formula & case & theory & remark & result \\
\hline
H interstitial near the interface of SiO$_{2}$ and Si$_{0.75}$Ge$_{0.25}$(001) strained to Si & 3.9 Å deep in Si$_{0.75}$Ge$_{0.25}$ from interface 2, bonded to 2 Si in the +1 charge state and to 1 Si in the -1 state & r²SCAN & one site in one model; the same calculation in HSE06 missed its lab check & +1/-1 trap level above the Si$_{0.75}$Ge$_{0.25}$ valence band edge 0.28 eV \\
Si dangling bond backed by two Si and one Ge near the interface of the HfO$_{2}$/SiO$_{2}$ stack on Si$_{0.75}$Ge$_{0.25}$(001) strained to Si & 0.5 Å into the Si$_{0.75}$Ge$_{0.25}$ from interface 1, its upper (001) face against SiO$_{2}$ & HISS & one site in one model; the same calculation in HSE06 failed its lab check on Si and SiC & 0/-1 trap level above the Si$_{0.75}$Ge$_{0.25}$ valence band edge 0.90 eV \\